Calculated properties

1. BaScAuTe3 (Cmcm), As substituting for Te (3-fold site), 1 in 18: r²SCAN lattice constant a 4.346 Å, unit-cell parameter b 15.01 Å, c 11.21 Å, mean distance between the dopant and its 3 nearest neighbours 2.641 Å, lattice volume change on a per-atom basis -0.914 %
2. La2O9Sc2Y2 (Cm, no. 8), neutral O vacancy (site 6 of 9), 30-atom simulation cell: DD-r2SCANH calculated largest Eg near the Fermi energy 3.429 eV, calculated highest occupied to lowest unoccupied eigenvalue gap 2.546 eV
3. AgAlMo3Nb3 (R3, no. 146), neutral Ag vacancy, 32-atom supercell, referenced to the pure elements: r²SCAN ΔEf 1.99 eV
4. CuK4RbSb2(11-20) slab (R-3m, no. 166), film thickness 11.8 Å: GGA-PBEsol surface energy 0.31 J m-2
5. PtTa5W4(110) slab (P4/mmm, no. 123), film thickness 9.1 Å: r²SCAN vacuum work function 4.77 eV
6. BiPt2Y2(100) slab (P4/mbm, no. 127), film thickness 3.9 Å: r2SCAN+SOC vacuum work function 4.23 eV
7. ZrTi2N3 (P-3m1), O substituting for N (site 4 of 4), 1 in 24: HSE substitutional energy -1.46 eV
8. GeHfPt (P31m, no. 157), neutral interstitial H, 27-atom simulation cell: vdW-DF DOS within ~0.4 eV of EF 0.338 states/eV per atom
9. GaInSrZn2 (Imm2, no. 44): r2SCAN-L calculated E_gap 0.00 eV
10. Ag3Pd12V (P4/mmm, no. 123), neutral Pd vacancy (site 2 of 5), 32-atom simulation cell: r2SCAN+D3(BJ)-ATM DOS within ~0.4 eV of EF 0.909 states/eV per atom
11. AlCu2InO4 (Pmma, no. 51), Pb-for-Cu substitution (site 1 of 2), 1/8 substitution: GGA-PBEsol substitutional energy 0.99 eV
12. AlGaN5Sc3(010) slab (Imm2, no. 44), film thickness 4.4 Å: r2SCAN+D3(BJ)-ATM surface energy 1.26 J m-2